Computed values

- zinc-blende GaP in F-43m, O on P's site next to a vacancy of Ga, charge -1, spin 1/2, about C1 symmetry, nucleus: P with 3 Ga at 2.33 to 2.37 Å, with the most spin: r2SCAN on HSE06 geometries (remark: the isotropic part lacks core polarization) ³¹P Fermi contact hyperfine constant 533 MHz, ³¹P anisotropic hyperfine coupling constant b (A∥ = a + 2b) 122 MHz
- zinc-blende InP in F-43m, P on In's site next to Si on In's site, charge +2, spin 1/2, about Cs symmetry, nucleus: P with 1 Si at 2.29 Å and 3 In at 2.62 Å, 3.78 Å from the atom with the most spin: r2SCAN on HSE06 geometries (remark: the isotropic part lacks core polarization) ³¹P Fermi contact hyperfine constant 72.9 MHz, ³¹P anisotropic hyperfine coupling constant b (A∥ = a + 2b) 9.57 MHz